| Compound | Space group | System | Method | Remark | Result |
|---|---|---|---|---|---|
| AlN(0001) with three NH₂ and one NH₃ per four outermost Al atoms, one on each | - | Cl atom (no bond to the surface; accepting 3 H bonds from N) of reacted HCl (split into Cl (with no bond to the surface) and H (on N)), adsorbate coverage of 1.00 per nm² | PBEsol ΔSCF on r²SCAN+rVV10 geometries | its lab check passed, but had no case like this; the slab has an unscreened polarization field; the slab's own field lowers the top's lines by roughly 0.55 eV against the substrate's; other products may be lower | core-level Cl 2p3/2 binding energy (from the vacuum level of the adsorbate-free surface, calibrated to one measured line) 200.92 eV |
| monoclinic HfO2 | P21/c | Cr on Hf's site, charge -2, spin 2, about C1 symmetry, nucleus: O with 2 Hf at 1.97 to 2.08 Å and 1 Cr at 1.98 Å, 1.98 Å from the atom with the most spin | r²SCAN on HSE06 geometries | - | quadrupole coupling eQVzz/h of ¹⁷O 0.84 MHz; net spin on the atom (in its Voronoi cell) 0.043 electrons |
| bare Cu(111) | - | reaction Hf(NMe2)4 → C8H23HfN4* + H* (by C-H scission; Hf(NMe2)4 = tetrakis(dimethylamido)hafnium) at a full inhibitor layer of pyridine (bound by pyridine → C5H4N* + ½ H2; 4.7 per nm²), 1.48 nm² cell | optB88-vdW//r²SCAN+rVV10 | not checked against measurements; the inhibitors move aside, over an unknown barrier | transition-state energy (relative to the separated reactants) 1.88 eV; activation barrier (from the adsorbed state) 2.70 eV |
| cubic BAs | - | point defect Sb_B, defect charge +2, concentration 1e20 cm⁻³, carrier-phonon scattering not included | HSE06 (partly with r²SCAN force constants) + T-matrix and Boltzmann transport | the same calculation in r2SCAN missed its lab check on dopants that give free carriers; from a small supercell, whose images affect the defect strongly | lattice thermal conductivity at 300 K (free paths limited by boundaries to 20 nm) 18.7 W/(m K); lattice thermal conductivity at 300 K (free paths limited by boundaries to 100 nm) 48.2 W/(m K); lattice thermal conductivity at 300 K (free paths limited by boundaries to 1000 nm) 90.5 W/(m K) |
| dual cation-doped m-HfO₂ (P21/c) with Gd on 6.25% and Ti on 3.12% of cation sites and charge-compensating vacancies on 1.56% of O sites | - | fully relaxed Hf₂₉Gd₂TiO₆₃ supercell, one special quasi-random structure | DFT (PBEsol) | not checked against measurements | mean optical permittivity 4.94 |
| clean Ge0.875Sn0.125(001)-2×1, strained to the lattice of Ge (−1.9%) | - | reaction GeH4(g) → GeH3* + H* (dissociative adsorption) at the two atoms of one dimer (bare Ge and bare Ge), 2.56 nm² cell | transition-state theory on rev-vdW-DF2//r²SCAN+rVV10 | r2SCAN+rVV10 missed its lab check on barriers; one random arrangement of the alloy | log10 of the rate of crossing the barrier in s⁻¹ (from the gas at 1 Torr, per free site, 300 °C) -0.7; log10 of the rate of crossing the barrier in s⁻¹ (from the gas at 1 Torr, per free site, 400 °C) -0.1; log10 of the rate of crossing the barrier in s⁻¹ (from the gas at 1 Torr, per free site, 500 °C) 0.4; log10 of the rate constant of crossing the barrier in s⁻¹ (from the adsorbed state, 300 °C) 6.6; log10 of the rate constant of crossing the barrier in s⁻¹ (from the adsorbed state, 400 °C) 7.4; log10 of the rate constant of crossing the barrier in s⁻¹ (from the adsorbed state, 500 °C) 8.1 |
| added W atom in a-W₂N | - | initial guess: largest voids, structure relaxed, mean across sites | PBEsol on r²SCAN geometries | not checked against measurements; a learned potential made the glass; the glass settled further at some sites | solution energy (against bulk W) 0.27 eV |
| clean W(110) surface | - | reaction Hf(OtBu)4 → C16H35HfO4* + H* (by C-H scission; Hf(OtBu)4 = tetrakis(tert-butoxo)hafnium) at a full inhibitor layer of trimethoxy(propyl)silane (bound by Si(nPr)(OMe)3 → SiC5H13O2* + CH2O* + ½ H2; 2.0 per nm²), slab cell with a surface area of 1.48 nm² | r²SCAN+rVV10 | not checked against measurements; the inhibitors move aside, over an unknown barrier | reaction energy (from the separated reactants to the adsorbed products) 0.07 eV |
| GaN | - | V_N–V_Ga pair, most stable configuration of each charge state | DD-r²SCAN | not checked against measurements | relaxation volume (charge -1, Fermi level at the valence band top) -1.9 Å³; relaxation volume (charge -1, Fermi level at the conduction band bottom) -8.0 Å³; slope of the formation energy with tensile biaxial strain in the (001) plane (charge -1, Fermi level at the valence band top) 55 meV/%; slope of the formation energy with tensile strain under uniaxial stress along [100] (charge -1, Fermi level at the valence band top, minimum over orientations) -6 meV/%; slope of the formation energy with tensile strain under uniaxial stress along [100] (charge -1, Fermi level at the valence band top, maximum over orientations) 64 meV/% |
| amorphous In-Ga-Zn oxide (In:Ga:Zn = 5:1:6) | - | O atom (bonded to 2 In and 1 Ga; 2.72 Å from the defect) at interstitial H (charge -1; as H on metal; nearest metals Zn at 1.9 Å, In at 2.0 Å, In at 2.2 Å, Zn at 3.2 Å and Ga at 3.3 Å) | r2SCAN meta-GGA | not checked against measurements; a learned potential made the glass; usually not the lowest form at this charge; without the cell's charged background, about 0.2 eV higher per unit of positive charge; with the core hole its sign may differ | initial-state O 1s binding-energy shift (relative to its element's mean in the defect-free film) 0.10 eV; initial-state O 1s binding-energy shift (relative to the same atom without the defect) -0.16 eV |
| vapor-phase conversion of TiI₄ to Ti(N(CH₃)₂)I3 by ligand exchange with SiH₃N(CH₃)₂ (byproduct SiH₃I) | - | - | ωB97X-D3(BJ) | - | activation entropy at 298 K and 1 bar (from separated reactants, singlet path) -192.3 J/(mol K); zero-point contribution to the activation enthalpy (from separated reactants, singlet path) 6.6 kJ/mol |
| SiH₂(OH)-GeH₃ + H₂O₂ reaction in water (Si–Ge bond oxidation, cluster model of SiGe) | - | explicit solvation by 3 extra waters, 1 molar etchant, oxidation in more than one elementary step | ωB97M-V/C-PCM//B3LYP-D4 | this method missed its lab check; in ωB97M-V/SMD it lies below a neighboring minimum, so is no barrier from that side | Gibbs energy of the first transition state relative to the separated reactants (Si-O forms and 2 H transfers, 25 °C) 85.9 kJ/mol; Gibbs energy of the second transition state relative to the separated reactants (2 H transfers, 25 °C) 83.2 kJ/mol |
| amorphous 1:3:2 indium-gallium-zinc oxide | - | Ga atom (neighbours O at 1.79, 1.79 and 1.83 Å; nearest metal In at 2.90 Å; 2.42 Å from the defect) at an O vacancy (charge +1; the missing O was bonded to 2 Ga and 1 Zn; nearest metals Zn at 2.0 Å, Ga at 2.3 Å, Ga at 2.4 Å, Ga at 3.0 Å and In at 3.4 Å) | r2SCAN meta-GGA | a learned potential made the glass; this form is never the stable one in HSE06 | net s spin on the atom (in its PAW sphere) 0.041 electrons; net p spin on the atom (in its PAW sphere) 0.062 electrons; net d spin on the atom (in its PAW sphere) 0.017 electrons |
| gaseous (tert-butylimido)tris(diethylamido)niobium (Nb(NtBu)(NEt2)3) | - | N atom (bonded to 2 C and Nb; one of 3 alike), isolated, in vacuum | r²SCAN+rVV10 | - | bond length N-C 1.46 Å; bond length N-Nb 2.01 Å |
| adsorbed cyclo-C(CHC)CHCHCHCH on the (110) surface of molybdenum | - | - | r²SCAN+rVV10//rev-vdW-DF2 | the same calculation in rev-vdW-DF2 missed its lab check | formation energy (against CH4(g) and H2(g)) 6.03 eV |
| H2O impurity (one molecule, intact or as two OH) in amorphous 3:2:1 In-Ga-Zn oxide | - | at a site beside a void where it rests at charge 0 as two hydroxyls, with O bonded to Zn at 2.08 Å, In at 2.13 Å, In at 2.25 Å, and O bonded to In at 2.13 Å, In at 2.46 Å, Fermi level at the conduction band minimum, against water vapour | HSE06 hybrid DFT | a learned potential made the glass; not checked against measurements, and a related check on crystals missed; without dispersion; one site in one model | formation energy (charge 0) -0.26 eV |
| CO2 adsorbed on Al-terminated Al3Ti(110) | - | - | detailed balance with unit sticking on optB88-vdW//rev-vdW-DF2 | the same calculation in rev-vdW-DF2 missed its lab check on binding energies | log10 of the desorption rate constant in s⁻¹ (200 °C) 6.9; log10 of the desorption rate constant in s⁻¹ (300 °C) 8.6; log10 of the desorption rate constant in s⁻¹ (400 °C) 9.7 |
| tungstenite (WS₂) | No. 194 | point defect Ge_S, atoms exchanged with reservoirs of the pure elements | HSE06 hybrid DFT | not checked against measurements | formation energy with Fermi level in mid gap 3.30 eV; most stable charge with Fermi level in mid gap -1 e; formation energy with Fermi level at valence band top (charge 0) 3.90 eV; formation energy with Fermi level at valence band top (charge -1) 4.10 eV; formation energy with Fermi level at valence band top (charge -2) 5.14 eV |
| nitrogen incorporated in place of oxygen in a low-density amorphous InGaZnO₄ network (mass density 5.24 g/cm³) | - | per-site values, averaged | HSE06 hybrid DFT | a learned potential made the glass; not checked against measurements, and a related check on crystals missed | transition level above valence band (+1/-1) 1.46 eV |
| RuO(cymene) adsorbed on Ru(10-15) | - | cymene: p-cymene | rev-vdW-DF2 | this method missed its lab check; a bond is so stretched that an adsorbate may be little more than its pieces | formation energy (against Ru(s), CH4(g), H2O(g) and H2(g)) 5.77 eV |
| O vacancy in amorphous In–Zn–O with a cation ratio In:Zn of 1:3 | - | independent structural model 2 with 153 atoms | HISS | a learned potential made the glass; not checked against measurements | transition level below conduction band (+2/0, between each charge's most stable site) -0.48 eV |
| F on O's site in amorphous In-Ga-Zn oxide (In:Ga:Zn = 2:1:2) | - | at an O site originally bonded to Ga at 1.82 Å, Ga at 1.85 Å, Zn at 1.98 Å, Fermi level at the conduction band minimum, against ½F2 and ½O2 | HISS | a learned potential made the glass; not checked against measurements; one site in one model; includes a lasting rearrangement of the glass | formation energy (charge -1) 0.61 eV |
| Si(100)-(2×1):F with F–Si–Si–F dimers | - | N atom (in N2, which has no bond to the surface; bonded to N; one of 2 alike) of reacted N2O (split into N2 (with no bond to the surface) and O (on Si)), adsorbate coverage of 0.85 per nm² | r²SCAN on r²SCAN+rVV10 geometries | other products may be lower | Bader charge of N (ground state) 0.10 e |
| dried amorphous SiO2, with strained, exposed Si and 1.4 free OH per nm² | - | C atom (bonded to 3 H and C) of intact adsorbed EtCOOH, coverage 0.69 per nm² | r²SCAN ΔSCF on r²SCAN+rVV10 geometries | its lab check passed, but had no case like this; one small patch, and a learned potential made the glass; the surface is metastable, as it has a lower form; at best metastable, as a reacted form is lower | core-level C 1s binding energy (from the vacuum level of the adsorbate-free surface, calibrated to one measured line) 291.39 eV |